Calculated properties

Q: What does HSE06@PBE give for In2GaAlO6 (space group R3) (at 8 GPa)?
A: The calculated band gap is 4.08 eV.

Q: What does mBJ give for monoclinic Sn2As2O7 (space group P21/c)?
A: The calculated band gap is 3.05 eV.

Q: What does GW (G₀W₀@PBE) give for hexagonal aluminium nitride (space group P63/mmc) (+0.75% uniaxial deformation along [11-20])?
A: The calculated band gap is 6.29 eV.
When unstrained AlN (hexagonal) is measured, the band gap is 6.2 eV (300 K, direct).

Task: estimate the HSE06 result for hexagonal Sc5GaN6 (space group P-6m2).
Answer: calculated band gap 2.10 eV